bare Co(0001) surface, surface Co atom (bonded to 9 Co, and to Si and Br of the adsorbate; 0.2 Å above the adsorbate-free surface's top heavy atom) beside reacted SiBr4 (split into BrSi (on Co) and 3 × Br (on Co)), coverage 1.19 per nm² by PBEsol ΔSCF on r2SCAN+rVV10 geometries (remark: its lab check passed, but had no case like this; its calibration, in a metal, may not carry over; other products may be lower; about the mean of a spin-split line) => core-level Co 2p3/2 binding energy (from the Fermi level, calibrated to one measured line) 778.10 eV